Calculations on BaHg2In6 (P4/mmm) with GGA-PBEsol yield a density of 8.35 g/cm³ and a states at Fermi level of 0.53 per eV per atom.

Calculations on ThYbLa$_2$ (P4/mmm, No. 123) with r²SCAN yield a density of 8.21 g/cm³, an energy above competing phases of 67 meV/atom, a cohesive energy of 3.90 eV/atom and a states at Fermi level of 1.23 per eV per atom.